At the DFT-PBE level, W3NbGeSi7 (I4mm, #107) shows a density of electronic states g(E) within roughly 0.4 eV on either side of the Fermi level of 0.240 states/eV per atom.

At the DFT (LDA) level, the zirconium molybdenum rhenium sulfide ZrMo2ReS8 (P3m1, #156) (remark: doubtful) shows a density of electronic states g(E) within roughly 0.4 eV on either side of the Fermi level of 0.289 states/eV per atom.

At the DFT (LDA) level, HfVSn2S8 (C2/m) (on the lattice of TiVSn2S8) shows a density of electronic states g(E) within roughly 0.4 eV on either side of the Fermi level of 0.396 states/eV per atom, a near-EF spin polarization of 37.81 % and a largest atomic spin magnetic moment of 0.859 μ_B.

According to DFT (LDA), intermetallic Zr2Fe3Ga (P63/mmc, #194) has a density of electronic states g(E) within roughly 0.4 eV on either side of the Fermi level of 0.781 states/eV per atom, a near-EF spin polarization of 1.04 % and a largest atomic spin magnetic moment of 1.364 μ_B.

According to rev-vdW-DF2, TiNbS3Se (P3m1, #156) has a density of electronic states g(E) within roughly 0.4 eV on either side of the Fermi level of 0.586 states/eV per atom.

According to AM05, Nb3WO8 (Cmmm) has a density of electronic states g(E) within roughly 0.4 eV on either side of the Fermi level of 0.464 states/eV per atom.

According to PBE+D3, Si6C5Ge (Cm, #8) (+3% shear strain between [100] and [010]) has a density of electronic states g(E) within roughly 0.4 eV on either side of the Fermi level of 0.084 states/eV per atom.

At the DFT-PBEsol level, the tantalum molybdenum nitride TaMo2N3 (P-6m2, #187) (-1% uniaxial strain along [0001]) shows a density of electronic states g(E) within roughly 0.4 eV on either side of the Fermi level of 0.398 states/eV per atom, an E_strain of 2.166 meV/atom and a σ_uniaxial (tensile > 0) of -7.219 GPa.

According to DFT-PBE, the titanium tin nitride Ti5SnN6 (C2/m, #12) has a density of electronic states g(E) within roughly 0.4 eV on either side of the Fermi level of 0.463 states/eV per atom.

At the PBE+D3(BJ) level, the niobium tungsten molybdenum sulfide NbWMo2S8 (P3m1, #156) (-0.75% uniaxial strain along [1-100]) (remark: doubtful) shows a density of electronic states g(E) within roughly 0.4 eV on either side of the Fermi level of 0.187 states/eV per atom.

According to DFT-r2SCAN, the tantalum hafnium nitride TaHfN2 (P3m1, #156) has a density of electronic states g(E) within roughly 0.4 eV on either side of the Fermi level of 0.538 states/eV per atom.

According to PW91, LaMn2Li3 (P6/mmm) (+1.2% uniaxial strain along [1-100]) has a density of electronic states g(E) within roughly 0.4 eV on either side of the Fermi level of 0.760 states/eV per atom and a largest atomic spin magnetic moment of 3.541 μ_B.

At the TPSS level, the yttrium scandium aluminum nitride YSc4AlN6 (P4mm, #99) (+2% biaxial strain in the (001) plane) (remark: doubtful: the average over energy may be far from the value at the Fermi level itself, and can even change the other way) shows a density of electronic states g(E) within roughly 0.4 eV on either side of the Fermi level of 0.028 states/eV per atom.

At the PW91 level, Heusler LiAg2Sn (Fm-3m, #225) (remark: doubtful) shows a density of electronic states g(E) within roughly 0.4 eV on either side of the Fermi level of 0.237 states/eV per atom.

At the DFT (LDA) level, intermetallic AuNiSn2 (R3, #146) shows a density of electronic states g(E) within roughly 0.4 eV on either side of the Fermi level of 0.489 states/eV per atom.

According to DFT-PBEsol, the magnesium tin antimonide Mg14SnSb (Amm2, #38) has a density of electronic states g(E) within roughly 0.4 eV on either side of the Fermi level of 0.417 states/eV per atom.

At the vdW-DF-cx level, Mo4S3Te5 (Pm, #6) shows a density of electronic states g(E) within roughly 0.4 eV on either side of the Fermi level of 0.382 states/eV per atom.

According to DFT-r2SCAN, intermetallic AlNb2Mo3Co7 (R3m, #160) has a density of electronic states g(E) within roughly 0.4 eV on either side of the Fermi level of 0.897 states/eV per atom, a near-EF spin polarization of -19.91 % and a largest atomic spin magnetic moment of 1.975 μ_B.

At the PBE+D3(BJ) level, NbWS2Se2 (Pm, #6) shows a density of electronic states g(E) within roughly 0.4 eV on either side of the Fermi level of 0.379 states/eV per atom.

At the DFT-PBE level, intermetallic WAl2NbCo8 (P3m1, #156) shows a density of electronic states g(E) within roughly 0.4 eV on either side of the Fermi level of 1.206 states/eV per atom, a near-EF spin polarization of -11.40 % and a largest atomic spin magnetic moment of 0.483 μ_B.

At the DFT-PBEsol level, Co3Ni2Si10 (C2/m) shows a density of electronic states g(E) within roughly 0.4 eV on either side of the Fermi level of 0.221 states/eV per atom.

At the DFT-r2SCAN level, the hafnium molybdenum silicide HfMoSi (Pnma, #62) shows a density of electronic states g(E) within roughly 0.4 eV on either side of the Fermi level of 0.397 states/eV per atom.

According to DFT-PBEsol, intermetallic AuAg12In3 (Pmmm, #47) (+1.6% uniaxial strain along [010]) has a density of electronic states g(E) within roughly 0.4 eV on either side of the Fermi level of 0.286 states/eV per atom, an E_strain of 1.188 meV/atom and a σ_uniaxial (tensile > 0) of 1.307 GPa.

At the r2SCAN+rVV10 level, the tantalum tungsten zirconium sulfide TaW2ZrS8 (Pmm2, #25) shows a density of electronic states g(E) within roughly 0.4 eV on either side of the Fermi level of 0.407 states/eV per atom.